Computed values

1. Cr3Mo/ZrO2 gate stack: r2SCAN with HSE06 band edges (remark: a learned potential made the glass; doubtful) hole Schottky barrier 3.827 eV
2. crystalline W3Sc/HfSiO4 gate stack, with 4.5 O/nm² at the interface: r2SCAN with HSE06 band edges (remark: a learned potential made the glass; doubtful) hole Schottky barrier 4.548 eV